Simulation summary

formula; symmetry; functional; remark; result
V2Ga; I4/mmm; DFT-r2SCAN; -; bulk modulus 171 GPa
Al₃BN₃P; #156; SCAN; -; calculated smallest direct gap 1.968 eV
NiRhAl₂; #225; PET-OMat-S (machine-learned potential); -; volume 12.9 Å³ per atom
CaAg₂In; #123; GAM; without LO-TO splitting; top optical phonon 193 cm⁻¹